With r²SCAN, we obtain for YPdGe2 (Immm) an interband ε2 (3 eV) of 14 and an interband ε2 (5 eV) of 9.0.

Calculations on Ta2GaB (P63/mmc) with r²SCAN yield an interband ε2 (3 eV) of 16 and an interband ε2 (5 eV) of 11.

Calculations on Nb2PtZn3 (P63/mmc) with r²SCAN yield an interband ε2 (0.5 eV) of 77, an interband ε2 (0.75 eV) of 63, an interband ε2 (1 eV) of 48, an interband ε2 (1.25 eV) of 42, an interband ε2 (1.5 eV) of 30 and an interband ε2 (2 eV) of 21.

With r²SCAN, we obtain for HfRuRhGe (I-4m2) an interband ε2 (3 eV) of 23 and an interband ε2 (5 eV) of 17.

Calculations on Sm2Ni2In (Cmmm) with r²SCAN yield an interband ε2 (3 eV) of 12 and an interband ε2 (5 eV) of 6.2.

Calculations on Hf2IrN2 (I4/mmm) with r²SCAN yield an interband ε2 (0.5 eV) of 2.7, an interband ε2 (0.75 eV) of 3.6, an interband ε2 (1 eV) of 2.0, an interband ε2 (1.25 eV) of 1.8, an interband ε2 (1.5 eV) of 3.0 and an interband ε2 (2 eV) of 4.8.

With r²SCAN, we obtain for YPd4Sn3 (Pm) an interband ε2 (0.5 eV) of 83, an interband ε2 (0.75 eV) of 49, an interband ε2 (1 eV) of 45, an interband ε2 (1.25 eV) of 34, an interband ε2 (1.5 eV) of 25 and an interband ε2 (2 eV) of 16.

Calculations on Mo2Ir2PtB5 (Imm2) with r²SCAN yield an interband ε2 (3 eV) of 18 and an interband ε2 (5 eV) of 12.

Calculations on black elemental phosphorus with r²SCAN+rVV10 yield an interband ε2 (3 eV) of 8.1 and an interband ε2 (5 eV) of 16.

Calculations on TiRuRh2 (P4/mmm) with r²SCAN yield an interband ε2 (0.5 eV) of 73, an interband ε2 (0.75 eV) of 45, an interband ε2 (1 eV) of 37, an interband ε2 (1.25 eV) of 55, an interband ε2 (1.5 eV) of 43 and an interband ε2 (2 eV) of 43.

Calculations on ScTaIr6 (P4/mmm) with r²SCAN yield an interband ε2 (0.5 eV) of 50, an interband ε2 (0.75 eV) of 31, an interband ε2 (1 eV) of 32, an interband ε2 (1.25 eV) of 42, an interband ε2 (1.5 eV) of 24 and an interband ε2 (2 eV) of 22.

With r²SCAN+rVV10, we obtain for Tl4TeSe4 (C2/m) an interband ε2 (0.5 eV) of 0.34, an interband ε2 (0.75 eV) of 1.3, an interband ε2 (1 eV) of 2.8, an interband ε2 (1.25 eV) of 6.9, an interband ε2 (1.5 eV) of 15 and an interband ε2 (2 eV) of 25.

With r²SCAN, we obtain for CeMn2Si2 (I4/mmm) an interband ε2 (3 eV) of 13 and an interband ε2 (5 eV) of 11.

Calculations on Y4GeBiTe2 (P2/m) with r²SCAN+rVV10 yield an interband ε2 (0.5 eV) of 1.2, an interband ε2 (0.75 eV) of 0.28, an interband ε2 (1 eV) of 0.23, an interband ε2 (1.25 eV) of 3.0, an interband ε2 (1.5 eV) of 7.1 and an interband ε2 (2 eV) of 11.

Calculations on Sr3Rh3Zn (Cmcm) with r²SCAN yield an interband ε2 (3 eV) of 10 and an interband ε2 (5 eV) of 3.9.

With r²SCAN, we obtain for HfVInC (P63mc) an interband ε2 (3 eV) of 12 and an interband ε2 (5 eV) of 13.